## WTi3Si4 in Pmm2, No. 25, uniaxial strain ε = -4.5% along [001]
GGA-PBE results
unit cell dimension a: 3.110 angstrom
unit cell dimension b: 8.123 angstrom
lattice parameter c: 4.660 angstrom
ρ: 6.203 g/cm^3
average nearest-neighbour interatomic distance: 2.624 angstrom
smallest first-neighbour distance of titanium: 2.625 angstrom

## Al3B5C in Amm2, No. 38, +1.5% biaxial strain parallel to (001)
GGA-PBE results
unit cell dimension a: 3.556 angstrom
unit cell dimension b: 2.974 angstrom
lattice parameter c: 15.20 angstrom
ρ: 3.036 g/cm^3
average nearest-neighbour interatomic distance: 1.925 angstrom
smallest first-neighbour distance of aluminum: 2.354 angstrom

## TiNbCN in R3m, No. 160
GGA-PBE results
unit cell dimension a: 3.087 angstrom
lattice parameter c: 15.26 angstrom
ρ: 6.598 g/cm^3
average nearest-neighbour interatomic distance: 2.165 angstrom

## 2H-aluminum phosphide
GGA-PBEsol results
unit cell dimension a: 3.862 angstrom
lattice parameter c: 6.340 angstrom
ρ: 2.351 g/cm^3
average nearest-neighbour interatomic distance: 2.367 angstrom
shortest Al–X distance (X any atom): 2.367 angstrom
lab value: AlP (cubic, F-43m): density = 2.4 g/cm³ (300 K)

## Pt6GeAl in P4/mmm, No. 123, 1.5 GPa
GGA-PBEsol results
unit cell dimension a: 3.879 angstrom
lattice parameter c: 7.792 angstrom
ρ: 17.99 g/cm^3
average nearest-neighbour interatomic distance: 2.730 angstrom
average distance from the Ge site to its 12 nearest neighbors: 2.763 angstrom

## ScSb3Se2Te4, two-dimensional structure, in-plane uniaxial ε = +2.4%, ⊥ shortest lattice translation
GGA-PBE results
unit cell dimension a: 4.147 angstrom
unit cell dimension b: 7.530 angstrom
average nearest-neighbour interatomic distance: 2.839 angstrom
distance between the outermost atomic planes: 7.002 angstrom
smallest first-neighbour distance of tellurium: 2.863 angstrom
longest Te bond length in the first coordination shell: 3.196 angstrom

## Mg2HgZnO4 in P4/mmm
r²SCAN results
unit cell dimension a: 4.480 angstrom
lattice parameter c: 4.466 angstrom
ρ: 7.012 g/cm^3
average nearest-neighbour interatomic distance: 2.233 angstrom
smallest first-neighbour distance of magnesium: 2.233 angstrom
longest Mg bond length in the first coordination shell: 2.240 angstrom

## ordered W0.25Mo0.75N in C2/m, No. 12
r²SCAN results
unit cell dimension a: 12.39 angstrom
unit cell dimension b: 2.848 angstrom
lattice parameter c: 4.943 angstrom
ρ: 10.95 g/cm^3
average nearest-neighbour interatomic distance: 2.157 angstrom
conventional unit-cell parameter β: 113.3 degrees